Calculated properties

Crystal	Space group	Case	Functional	Calculated band gap [eV]
ZrP2O6F2	P-3m1	sheet, 1 layer	DFT (LDA)	4.26